compound; space group; theory; result
NaLiGaGe; P-3m1; r2SCAN meta-GGA; ΔHf -0.28 eV per atom
trigonal Mo2S7; P3; r2SCAN+rVV10; gravimetric O2 uptake in the first step 30.7 %
cubic BaSrAlNbO6; F-43m; r2SCAN meta-GGA; "ρ 5.97 g/cm3; E_hull (compound itself excluded from the hull) 15 meV/atom; E_coh per atom 6.34 eV per atom"
monoclinic BiSc2AlTe5; Pm; r2SCAN+rVV10; ΔHf -0.93 eV per atom